NaCaVO$_4$ (Cmcm) was studied in hybrid DFT (HSE06), where its calculated bandgap energy equals 5.32 eV. LuHg$_3$ (P6$_3$/mmc) was studied in r2SCAN+rVV10, where its calculated bandgap energy equals 0.00 eV. Within DFT (r2SCAN), K4ZnBeO4 (I222) (temperature: 300) is found to have a lattice thermal conductivity along the most conductive direction at room temperature (BTE, r2SCAN) of 2.25 W/m-K, a smallest eigenvalue of the κ$_L$ tensor at room temperature (r2SCAN-BTE) of 1.12 W/m-K, a κ$_{ph}$ anisotropy ratio (max/min, 300 K, r2SCAN-BTE) of 2.01, a κ$_L$ (avg., isotopically pure, 300 K, r2SCAN-BTE) of 1.74 W/m-K, an average phonon broadening relative to mode frequency at room temperature from the BTE with the r2SCAN functional of 4.7 % and a mean free path above which phonons carry half of the heat at room temperature (Boltzmann transport, r²SCAN) of 7.3 nm. Within DFT (r2SCAN), BaCd2Sb2 (P-3m1) is found to have an E$_f$ of -0.70 eV/atom. Within DFT (r2SCAN), YHfF7 (P21) is found to have an E$_f$ of -4.25 eV/atom. Within DFT (r2SCAN), YScSe2 (P-3m1) is found to have an E$_f$ of -1.87 eV/atom. Within r2SCAN+rVV10, LiBeSnF$_7$ (P2$_1$/c) is found to have a frequency of the lowest Γ-point optical mode of 26 cm-1 and a top of the phonon spectrum at Γ with the LO–TO correction applied of 1030 cm-1. SrBi$_2$Ta$_2$O$_9$ (I4/mmm) was studied in DFT (r2SCAN), where its electron effective mass for density of states calculations equals 1.09 m_0, its effective electron mass m$_n$* in the direction of lowest mass equals 0.34 m_0, its electron effective mass in the heaviest direction equals 7.58 m_0, its energy of the next band above the CBM at the same k-point, relative to the CBM equals 0.02 eV, its density of states effective mass of holes m$_{dh}$ equals 5.47 m_0 and its hole effective mass in the lightest direction equals 2.98 m_0.